Computed values

vdW-DF3-opt2 predicts that a neutral Al-on-Pt antisite in PtCu2Al (space group P4/mmm) (32-atom cell, from the pure elements) (remark: doubtful: it includes the strain energy of another functional's geometry) has a defect formation energy of 1.45 eV. PBEsol predicts that a neutral silver-on-magnesium antisite defect (AgMg) (site 2 of 3) in Mg5LaAg4 (space group P4/mmm) (40 atoms per supercell, pure elements as reference) has a defect formation energy of 0.08 eV. HSE06 predicts that a neutral lithium interstitial (Li_i) in ordered Mg0.2Zn0.8Se0.8Te0.2 (space group Cm) (30 atoms per supercell, pure elements as reference) (remark: doubtful: it includes the strain energy of another functional's geometry) has a defect formation energy of 1.02 eV. r2SCAN predicts that a neutral tellurium vacancy (Vac_Te) (site 1 of 3) in ordered MoVS2.5Te1.5 (space group P3m1) (36 atoms per supercell, pure elements as reference) (remark: doubtful: it includes the strain energy of another functional's geometry) has a defect formation energy of 1.50 eV. MACE-MPA-0+D3(BJ) (machine-learned potential) gives a neutral oxygen vacancy (VO) (next to 1 Mg and 3 Sn) in ordered Mg1.5Zn0.5SnO3 (space group Pm) (24 atoms per supercell, pure elements as reference) a defect formation energy of 3.84 eV. HSE06 gives a neutral magnesium-on-silver antisite defect (MgAg) in BaMg6Ag2 (space group P4/mmm) (36 atoms per supercell, pure elements as reference) (remark: doubtful: it includes the strain energy of another functional's geometry) a defect formation energy of 0.54 eV. SevenNet-0 (machine-learned potential) predicts that a neutral F vacancy in InGaF6 (space group P-31c) (48-atom cell, from the pure elements) has a defect formation energy of 2.92 eV. WC gives a neutral carbon interstitial (C_i) in ZnAl (space group P4/nmm) (supercell of 32 atoms, under aluminum-rich conditions) (remark: doubtful: it includes the strain energy of another functional's geometry) a defect formation energy of 1.35 eV. PBEsol gives a neutral oxygen vacancy (VO) (site 3 of 4) in Be2La2O5 (space group C2/c) (36 atoms per supercell, pure elements as reference) a defect formation energy of 6.59 eV. MACE-MPA-0 (machine-learned potential) gives a neutral H interstitial in VNi14Ga (space group P4/mmm) (32-atom cell, from the pure elements) a defect formation energy of -0.11 eV. r2SCAN gives a neutral oxygen vacancy (VO) (site 3 of 4) in CdZn6O7 (space group C2) (28 atoms per supercell, pure elements as reference) a defect formation energy of 4.16 eV. optB88-vdW predicts that a neutral native palladium interstitial (Pd_i) in Ba2Pd3AuSn4 (space group P-4m2) (30 atoms per supercell, pure elements as reference) (remark: doubtful: it includes the strain energy of another functional's geometry) has a defect formation energy of 0.55 eV. HSE06 predicts that a neutral iridium vacancy (VIr) (next to 11 Ir and 1 Pt) in Ir8Pt (space group I4/mmm) (supercell of 27 atoms, under iridium-rich conditions) (remark: doubtful: it includes the strain energy of another functional's geometry) has a defect formation energy of 2.03 eV. LDA predicts that a neutral Al vacancy (site 1 of 4) in Sr3CaAl8 (space group P3m1) (36-atom cell, from the pure elements) (remark: doubtful: it includes the strain energy of another functional's geometry) has a defect formation energy of 1.45 eV. PET-OMAD-S (machine-learned potential) gives a neutral germanium-on-platinum antisite defect (GePt) in Ba2Pt6GaGe (space group R-3m) (30 atoms per supercell, pure elements as reference) a defect formation energy of 0.38 eV. r2SCAN gives a neutral phosphorus vacancy (VP) in ordered In0.75Ga0.25P0.5As0.5 (space group Fmm2) (32 atoms per supercell, pure elements as reference) a defect formation energy of 2.83 eV. vdW-DF-cx predicts that a neutral fluorine interstitial (F_i) in Ga5AlAs3Sb3 (space group Cm) (36 atoms per supercell, pure elements as reference) (remark: doubtful: it includes the strain energy of another functional's geometry) has a defect formation energy of -2.83 eV. LDA predicts that a neutral sulfur vacancy (VS) (site 2 of 2) in ordered ZnS0.75Te0.25 (space group P-4m2) (32 atoms per supercell, pure elements as reference) (remark: doubtful: it includes the strain energy of another functional's geometry) has a defect formation energy of 4.23 eV. PBEsol gives a neutral aluminum vacancy (VAl) (site 2 of 4) in GaAl2N2P (space group P1) (24 atoms per supercell, pure elements as reference) a defect formation energy of 3.18 eV. HSE06 predicts that a neutral Ca vacancy in Ca2Pd9Bi (space group P4/mmm) (24-atom cell, from the pure elements) (remark: doubtful: it includes the strain energy of another functional's geometry) has a defect formation energy of 4.34 eV. r2SCAN+D3(BJ) gives a neutral V-on-Zr antisite (4-fold site) in Zr2VS4Te2 (space group Cm) (27-atom cell, from the pure elements) a defect formation energy of 2.27 eV. r2SCAN+SOC predicts that a neutral Sb vacancy (5-fold site) in Sr2YRh4Sb3 (space group P-4m2) (30-atom cell, from the pure elements) (remark: doubtful: it includes the strain energy of another functional's geometry) has a defect formation energy of 3.77 eV. r2SCAN predicts that a neutral chromium vacancy (VCr) in TiCrCo2 (space group P4/mmm) (32 atoms per supercell, pure elements as reference) (remark: doubtful) has a defect formation energy of 3.08 eV. PBEsol predicts that a neutral silver vacancy (VAg) in Ca2AuAg (space group Fm-3m) (32 atoms per supercell, pure elements as reference) has a defect formation energy of 0.52 eV.